Crystal	Theory	Remark	Adatom–S bond length (shortest) at the lowest-barrier diffusion transition state [angstrom]	Height above the topmost atom of the clean surface at the saddle point of the lowest-barrier hop [angstrom]	Bader charge at the transition state of the lowest-barrier hop [e]	Unsigned Hirshfeld spin moment of the adatom in the transition state for the easiest hop [μ_B]
individual W adatom on Cu(111) in the presence of 0.25 ML of coadsorbed S	r2SCAN+rVV10	the added element's arrangement is assumed	2.21	0.25	1.14	0.91